DFT results

With r2SCAN, we obtain for In3NP2 [Pm] (-1.6% biaxial strain in the (001) plane) (remark: doubtful: the result may have an error that comes from the set-up or the analysis) a longest distance from In to its first shell of neighbours of 2.567 Å.
With PET-MAD-S 1.6 (machine-learned potential), we obtain for Suzuki phase Li$_6$MgF$_8$ (-1% equibiaxial strain in (110)) an energy relative to the unstrained cell of 0.782 meV/atom and a mean in-plane stress, positive in tension of -1.421 GPa.
With r2SCAN+D4, we obtain for monoclinic InGaS$_3$ [C2/m, #12] (remark: doubtful: it includes the strain energy of another functional's geometry) a formation energy of -0.7 eV per atom.
Calculations on Fe6ZnSi [P2/m] (+1.6% uniaxial strain along [100], other dimensions held) with PBE yield a net magnetic moment of 1.7 μB per atom.
With PBEsol, we obtain for a sheet of NbWSe4 (+0.5% biaxial strain in its plane) a density of states within about 0.2 eV of the Fermi level of 0.572 states/eV per atom, an energy relative to the unstrained cell of 0.391 meV/atom and a mean in-plane stress, positive in tension of 0.610 N/m.
Calculations on trigonal GaB$_2$N$_2$P [P3m1, #156] with PBEsol yield a volume of 10 Å³ per atom.
With LDA+U, we obtain for orthorhombic SnSrHfTiO$_6$ [Pmm2, #25] (remark: doubtful) a mean electron effective mass of 0.81 electron masses.
With HSE06, we obtain for a two-dimensional (2D) nanosheet of SnSSe an ionization potential of 6.6 eV.
Calculations on tetragonal CuAl [P4/mmm, #123] with PBEsol yield a density of states within about 0.2 eV of the Fermi level of 0.317 states/eV per atom.
Calculations on cubic perovskite CsSnI$_3$ (uniaxial strain ε = +1.2% along [111]) with PBEsol yield an energy relative to the unstrained cell of 0.234 meV/atom and a uniaxial stress, positive in tension of 0.137 GPa.
Calculations on orthorhombic ordered Ba$_{0.5}$Sr$_{0.5}$ZrO$_3$ [Imm2, #44] (at the lattice parameters of BaSrTi$_2$O$_6$) with PBE+U yield a calculated band gap of 3.8 eV.
Calculations on trigonal ordered Sn$_{0.375}$Ge$_{0.625}$ [P3m1, #156] (+1% equibiaxial strain in (0001)) with GFN1-xTB (tight binding) yield an energy relative to the unstrained cell of 1.875 meV/atom and a mean in-plane stress, positive in tension of 1.088 GPa.
With r2SCAN, we obtain for tetragonal Ir$_2$CoNiAl$_4$ [P4/mmm, #123] a net magnetic moment of 0.1 μB per atom.
With HSE06@PBE, we obtain for a two-dimensional (2D) nanosheet of ordered In$_{0.75}$Ga$_{0.25}$Se$_{0.75}$S$_{0.25}$ (biaxial strain ε$_∥$ = +2.4%) (remark: doubtful) an ionization potential of 6.2 eV.
Calculations on BiSb3Se6 [R3m] with LDA (remark: without LO-TO splitting) yield a highest zone-center phonon frequency of 206 cm⁻¹.
With PBE, we obtain for trigonal CrMoC [P3m1, #156] (at the lattice parameters of HfMoC) a density of states within about 0.2 eV of the Fermi level of 0.932 states/eV per atom, a mean Fermi velocity of 2.427 10⁵ m/s, a spin polarisation near the Fermi level of 55.48 %, a largest spin moment on one atom of 1.614 μB, a Drude plasma energy (mean over directions) of 3.490 eV and a Drude plasma energy (in the basal plane) of 3.698 eV.